DFT results

gas-phase dissociative electron attachment e⁻ + BMe2Cl → BMe2⁻ + Cl; r2SCAN-D4//ωB97X-D3(BJ) (remark: not checked against measurements); reaction threshold energy from thermochemistry at 0 K 5.37 eV
gaseous NbI3, name: niobium triiodide; ωB97M-V//ωB97X-D3(BJ) (remark: not checked against measurements; probably a little low, as the bonds to iodine come out too short); EA_vert 2.38 eV; negative-ion vertical detachment energy 2.80 eV